DFT results

Calculations on the Zr$_{W}$ defect in WMo$_{2}$ (P$\bar{3}$m1, No. 164) (1 out of 9) with AM05 (remark: doubtful: it includes the strain energy of another functional's geometry) yield a substitutional energy of -0.10 eV. Calculations on a sheet of Sc2SeTe2 (R-3m) (1 layer) with LDA yield a VBM depth below vacuum of 5.30 eV. With r²SCAN, we obtain for a (110)-oriented surface of petříčekite (CuSe$_{2}$) (d$_{slab}$ = 7.9 Å) a work function φ of 5.32 eV. With vdW-DF-cx, we obtain for Pt$_{5}$InAs (P4/mmm, No. 123) a N(E) within ~0.4 eV of E$_{F}$ of 0.253 states/eV per atom. Calculations on CaMnCoP$_{2}$ (I$\bar{4}$m2, No. 119) with PET-OMat-S (machine-learned potential) yield an isotropic shear modulus μ (Hill approximation) of 70.79 GPa, an E$_{VRH}$ of 161.1 GPa, an elastic stiffness coefficient c$_{11}$ of 234.4 GPa, an elastic stiffness coefficient c$_{12}$ of 58.74 GPa, an elastic stiffness coefficient c$_{13}$ of 36.93 GPa and an elastic stiffness coefficient c$_{33}$ of 65.18 GPa. Calculations on a (11$\bar{2}$0)-oriented surface of Ga$_{2}$In$_{3}$As$_{5}$ (R3m, No. 160) (d$_{slab}$ = 8.4 Å) with r²SCAN yield an average nearest-neighbor distance ⟨d$_{NN}$⟩ of 2.513 Å, a film thickness (nucleus to nucleus) of 7.118 Å and a shortest nearest-neighbor distance of 2.425 Å. Calculations on Br substituting for S (site 2 of 2) in BiNb2SbS4 (P-3m1) (1 in 16) with GGA-PBE (remark: doubtful) yield a N(E) within ~0.4 eV of E$_{F}$ of 0.283 states/eV per atom. With PBEsol+D3, we obtain for the Cu$_{Zn}$ defect in ZnAg$_{3}$ (P6$_{3}$/mmc, No. 194) (25% Cu substitution) a N(E) within ~0.4 eV of E$_{F}$ of 0.292 states/eV per atom. Calculations on the (100) surface of Ge2Si (C2/m) (18.0 Å film, hydrogen-capped) with HSE06@PBE yield a calculated bandgap energy of 1.29 eV. With GGA-PBEsol, we obtain for a (11$\bar{2}$0)-oriented surface of SnCdSeTe (R3m, No. 160) (d$_{slab}$ = 4.3 Å) a VBM depth below vacuum of 5.08 eV. With HSE, we obtain for a nanosheet of SbVTe$_{2}$Se$_{2}$ (remark: doubtful: this k-mesh is coarse for a metal) a work function φ of 5.22 eV. Calculations on a film, in (010) orientation, of TiSi (thickness ~8 Å, Zr replacing the outermost Ti atoms) with r²SCAN yield a work function φ of 3.27 eV.